Calculated properties

Formula; Space group; Case; Method; Remark; Formation energy [eV per atom]
Ga₅As₂Bi₃; I4̄m2; -; PET-MAD-S 1.6 (machine-learned potential); -; -0.15
CoVTa; P4/nbm; -; DFT (r2SCAN); -; -0.07
D03 Fe₃Ge; -; FM ordering; mBEEF; doubtful; -0.14
SnTa₄C₂Te; P6̄m2; -; DFT (r2SCAN); -; -0.34
Ga₂ZnAu; Cmcm; -; PET-MAD-S 1.6 (machine-learned potential); -; -0.10
Rh₂CoTe₂Se₂; Imma; -; DFT (r2SCAN); -; -0.32
Al₅PtCo₂Ag₂; C2/m; -; PET-OMat-S (machine-learned potential); -; -0.39
BaSrGa2F10; Imm2; -; PET-MAD-S 1.6+D3(BJ) (machine-learned potential); -; -3.39
GaZn₄Cu₅; P4/mmm; -; PET-OMAD-S (machine-learned potential); -; -0.10
Nb3Pd4; I4/mmm; -; MACE-MPA-0 (machine-learned potential); -; -0.31
Sc2Se3; Immm; -; DFT-PBEsol; -; -1.20
Hg₂BeSeTe₂; Imm2; -; DFT-PBEsol; -; -0.22
Pb₂GeBeTe₄; Cmmm; -; DFT (r2SCAN); -; -0.08
Bi₂SnGa; Fm3̄m; -; RPA@r2SCAN; -; 0.16
BaScSiF; P4/nmm; -; DFT (LDA); -; -1.92
Zn₂SiSe₄; Fd3̄m; -; optPBE-vdW; -; -0.34
AlPt₅; P4/mmm; -; DFT (r2SCAN); -; -0.42
Al₄Co₅Ge; P4/mmm; -; PET-OMat-S (machine-learned potential); -; -0.50
V₂Mo₂STe₇; P3m1; -; r2SCAN+D3(BJ); doubtful: it includes the strain energy of another functional's geometry; -0.44
Ni₃ScSi₂; P6/mmm; -; BEEF-vdW; -; -0.66
Sn₂GeSi₅; Cmm2; -; SevenNet-0 (machine-learned potential); -; 0.09
Al₅RhZr; P4/mmm; -; DFT (r2SCAN); -; -0.69
Ti₂WO₆; P3̄1m; -; DFT (r2SCAN); -; -2.85
In5Te6; C2/m; -; WC; doubtful: it includes the strain energy of another functional's geometry; -0.28